DFT results

Crystal, Symmetry, Case, Functional, Remark, Result
Sr8Sn4PO15, Cmm2, -, LDA, "doubtful: the moment doesn't fit the electron count, so bands are partly filled on this k-mesh", largest spin moment on one atom 0.226 μB
barium rhodium bismuth oxide BaRhBiO6, #149, -, vdW-DF2, -, largest spin moment on one atom 0.938 μB
Pt3Ni2Au intermetallic, #123, -, EAM (force field), -, elastic constant C44 60.04 GPa; Poisson's ratio (Hill average) 0.400; longitudinal speed of sound in a polycrystal 3.798 km/s; transverse speed of sound in a polycrystal 1.548 km/s; elastic Debye temperature 217.8 K
Pd4CuAl3, P4/mmm, "(110) surface, 4.3 Å film", r2SCAN, -, work function 4.71 eV
rubidium lithium rhodium fluoride RbLiRhF6, #149, "(11-20) surface plane, 5.3 Å thick film", r2SCAN+rVV10, -, ionization potential 7.30 eV
Sr2GeO4, #40, -, B3LYP, -, calculated widest gap near the Fermi level 5.193 eV; calculated gap between filled and empty levels 5.193 eV
TiTaWAl intermetallic, #216, -, HSE06, doubtful: it includes the strain energy of another functional's geometry, energy of formation -0.23 eV per atom
Zn2SnSiAs4, #121, "(100) surface plane, 8.5 Å thick film", HSE06, -, ionization potential 5.32 eV
Mo2C, P-31m, -, HISS, -, density of states within about 0.2 eV of the Fermi level 0.485 states/eV per atom
TiGa2, I41/amd, -, PET-MAD-S 1.6 (machine-learned potential), -, energy of formation -0.49 eV per atom
Pd12AgSn3 intermetallic, #123, "tin-site bismuth (BiSn) (site 1 of 2), 1 of 6 replaced", PET-OMat-S (machine-learned potential), -, substitution energy 1.00 eV
La5Zn3 intermetallic, #123, "zinc-site aluminum (AlZn) (site 1 of 2), 1 of 12 replaced", r2SCAN, doubtful, substitution energy -0.07 eV